Calculated properties

HSE06+D3(BJ) predicts that trigonal Ag4 Ga4 Se7 Te1 [No. 156] has a theoretical band gap of 0.00 eV.

HSE predicts that tetragonal intermetallic Ba2Cu4Sn3Bi [No. 115] (+2% biaxial strain in (100), no Poisson relaxation) has a theoretical band gap of 0.00 eV.